Calculated properties

Calculations on a surface Al atom (bonded to 4 O, and to C of the adsorbate; 0.9 Å below the adsorbate-free surface's top heavy atom) beside reacted AlMe3 (split into C2H6Al (on Al and O) and CH3 (on Al)) on bare amorphous Al2O3 (coverage 0.90 per nm²) with PBEsol ΔSCF on r2SCAN+rVV10 geometries (remark: its lab check passed, but had no case like this; one small patch, and a learned potential made the glass; its calibration, in a metal, may not carry over; other products may be lower) yield an Al 2p3/2 core-electron binding energy (CEBE) from the adsorbate-free substrate's vacuum level on a scale anchored to one measured line of 79.41 eV.